Calculated properties

HSE06 predicts that F in an interstitial position adjacent to substitutional Zn in diamond cubic silicon [Fd3̄m, cubic] (charge +1, spin 1, about Cs symmetry, nucleus: Si with 4 Si at 2.36 to 2.37 Å, 3.69 Å from the atom with the most spin, mean of 6 alike) (remark: the ground state is unsure; not fully relaxed; sensitive to the k-mesh) has a spin-up minus spin-down electron count in the atom's Voronoi cell of 0.027 electrons, a s-orbital spin population in the atom's PAW sphere of 0.001 electrons, an integrated p spin density inside the atomic PAW sphere of 0.012 electrons and a d-orbital spin population in the atom's PAW sphere of 0.001 electrons.